DFT results

We ran optB86b-vdW on AP-stacked bilayer SnS2 along the sliding path from AbC AcB to AbC BaC (-2% equibiaxial strain, bottom-up stacking notation, uppercase anions) (remark: not checked against measurements; sensitive to the choice of valence shells) and found that its shear domain-wall energy per unit length in the FK model is 0.745 eV/nm, its tensile domain wall energy γDW from the Frenkel-Kontorova model is 1.224 eV/nm and its tensile domain wall width (Frenkel-Kontorova model) is 6.28 nm.

When a parallel bilayer of MoS2 sliding from AbA BcB to AbA CaC stacking (under a vertical pressure of 1 GPa, sites lettered from the bottom, anions in capitals) is calculated with DFT (LDA) (remark: not checked against measurements), the shear domain-wall energy per unit length in the FK model is 1.287 eV/nm, the tensile domain wall energy γDW from the Frenkel-Kontorova model is 2.071 eV/nm and the tensile domain wall width (Frenkel-Kontorova model) is 4.82 nm.

When R-stacked bilayer MoSe2 sliding from the AbA BcB to the AbA CaC configuration (compressive normal stress of 8 GPa across the layers, letters run bottom to top, capital letters denote anions) is calculated with optB86b-vdW (remark: not checked against measurements; sensitive to the choice of valence shells), the shear domain-wall energy per unit length in the FK model is 1.787 eV/nm, the tensile domain wall energy γDW from the Frenkel-Kontorova model is 2.856 eV/nm and the tensile domain wall width (Frenkel-Kontorova model) is 3.04 nm.

We ran DFT (LDA) on R-stacked bilayer WSe2 sliding from the AbA BcB to the AbA CaC configuration (compressive normal stress of 8 GPa across the layers, letters run bottom to top, capital letters denote anions) (remark: not checked against measurements) and found that its shear domain-wall energy per unit length in the FK model is 2.050 eV/nm, its tensile domain wall energy γDW from the Frenkel-Kontorova model is 3.192 eV/nm and its tensile domain wall width (Frenkel-Kontorova model) is 3.05 nm.

When R-stacked bilayer WS2 sliding from the AbA BcB to the AbA CaC configuration (+4% equibiaxial strain, bottom-up stacking notation, uppercase anions) is calculated with optB86b-vdW (remark: not checked against measurements; sensitive to the choice of valence shells), the shear domain-wall energy per unit length in the FK model is 0.898 eV/nm, the tensile domain wall energy γDW from the Frenkel-Kontorova model is 1.434 eV/nm and the tensile domain wall width (Frenkel-Kontorova model) is 5.94 nm.

We ran DFT (LDA) on an antiparallel bilayer of HfS2 sliding from AbC AcB to AbC BaC stacking (at +4% biaxial strain, sites lettered from the bottom, anions in capitals) (remark: not checked against measurements) and found that its shear domain-wall energy per unit length in the FK model is 0.620 eV/nm, its tensile domain wall energy γDW from the Frenkel-Kontorova model is 0.920 eV/nm and its tensile domain wall width (Frenkel-Kontorova model) is 7.08 nm.

When an antiparallel bilayer of SnSe2 sliding from AbC AcB to AbC BaC stacking (at -4% biaxial strain, sites lettered from the bottom, anions in capitals) is calculated with rev-vdW-DF2 (remark: not checked against measurements; sensitive to the choice of valence shells), the shear domain-wall energy per unit length in the FK model is 0.753 eV/nm, the tensile domain wall energy γDW from the Frenkel-Kontorova model is 1.278 eV/nm and the tensile domain wall width (Frenkel-Kontorova model) is 6.16 nm.

When AP-stacked bilayer PtSe2 along the sliding path from AbC AcB to AbC BaC (stacking written from the bottom layer up, anion sites capitalized) is calculated with optB86b-vdW (remark: not checked against measurements; sensitive to the choice of valence shells), the shear domain-wall energy per unit length in the FK model is 0.919 eV/nm, the tensile domain wall energy γDW from the Frenkel-Kontorova model is 1.533 eV/nm and the tensile domain wall width (Frenkel-Kontorova model) is 4.51 nm.